First-principles data

At the LDA level, tetragonal MgLaCoAl2 (space group P4/mmm) shows a near-Fermi-level density of states (DOS, window half-width ≈ 0.2 eV) of 0.306 states/eV per atom.

At the HSEsol level, AgAuSn2 (space group P4/mmm) (on the lattice of AgInSn2) shows a near-Fermi-level density of states (DOS, window half-width ≈ 0.2 eV) of 0.364 states/eV per atom.

According to PBEsol, monoclinic Ti4CO (space group P2/m) has a near-Fermi-level density of states (DOS, window half-width ≈ 0.2 eV) of 0.929 states/eV per atom.

According to vdW-DF-cx, B2 RuAl (biaxially strained by +1% in the (110) plane) has a near-Fermi-level density of states (DOS, window half-width ≈ 0.2 eV) of 0.819 states/eV per atom, a ⟨v_F⟩ of 5.423 10⁵ m/s, a strain-induced change in total energy of 3.481 meV per atom and a direction-averaged in-plane stress σ_ip (positive for tension) of 4.013 GPa.

At the PBEsol level, orthorhombic NiTe2 (space group Pnnm) shows a near-Fermi-level density of states (DOS, window half-width ≈ 0.2 eV) of 0.574 states/eV per atom.

According to PBEsol, tetragonal LaScAl2 (space group P4/mmm) has a near-Fermi-level density of states (DOS, window half-width ≈ 0.2 eV) of 0.536 states/eV per atom, a ⟨v_F⟩ of 3.875 10⁵ m/s, a Hill shear modulus of 37.36 GPa, a modulus of elasticity (Hill average) of 94.10 GPa, an elastic constant C11 of 79.44 GPa and an elastic constant C12 of 57.70 GPa.

According to HSE12+SOC, orthorhombic Ti2Hf2CN3 (space group Imm2) has a near-Fermi-level density of states (DOS, window half-width ≈ 0.2 eV) of 0.235 states/eV per atom.

According to HSE06, Zr3Ni2Ga (space group P4/mmm) has a near-Fermi-level density of states (DOS, window half-width ≈ 0.2 eV) of 0.677 states/eV per atom.

At the PBEsol level, hexagonal Ru2Si (space group P-62m) (at the lattice parameters of Co2Si) shows a near-Fermi-level density of states (DOS, window half-width ≈ 0.2 eV) of 0.560 states/eV per atom.

At the HSE06 level, BaCdGa2Al (space group I-4m2) shows a near-Fermi-level density of states (DOS, window half-width ≈ 0.2 eV) of 0.256 states/eV per atom, a Hill shear modulus of 39.95 GPa, a modulus of elasticity (Hill average) of 94.89 GPa, an elastic constant C11 of 96.65 GPa, an elastic constant C12 of 23.75 GPa and an elastic constant C13 of 30.07 GPa.

According to r2SCAN+rVV10, GaSb3STe5 (space group R3m) has a near-Fermi-level density of states (DOS, window half-width ≈ 0.2 eV) of 0.114 states/eV per atom.

At the r2SCAN+rVV10+SOC level, trigonal ZrPt2S2Te4 (space group P3m1) (+2.25% equibiaxial strain in (0001), other strain components zero) shows a near-Fermi-level density of states (DOS, window half-width ≈ 0.2 eV) of 0.439 states/eV per atom, a strain-induced change in total energy of 12.06 meV per atom and a direction-averaged in-plane stress σ_ip (positive for tension) of 3.343 GPa.

At the PBEsol level, CrB-type MnB shows a near-Fermi-level density of states (DOS, window half-width ≈ 0.2 eV) of 0.625 states/eV per atom, a ⟨v_F⟩ of 2.648 10⁵ m/s, an electron spin polarization in an energy window around E_F of 17.82 % and a maximum local spin moment of 1.657 μB.

At the HSE06 level, rhombohedral InGa2Ge (space group R-3m) shows a near-Fermi-level density of states (DOS, window half-width ≈ 0.2 eV) of 0.402 states/eV per atom and a ⟨v_F⟩ of 11.13 10⁵ m/s.

According to LDA, tetragonal NiAuSn (space group I4/mmm) (uniaxial strain ∥ [100]: -1.5%) has a near-Fermi-level density of states (DOS, window half-width ≈ 0.2 eV) of 0.648 states/eV per atom, a strain-induced change in total energy of 1.240 meV per atom and a σ_uniaxial (tensile > 0) of -1.547 GPa.

According to PBEsol, trigonal PdZn2 (space group P-3m1) has a near-Fermi-level density of states (DOS, window half-width ≈ 0.2 eV) of 0.343 states/eV per atom and a ⟨v_F⟩ of 8.548 10⁵ m/s.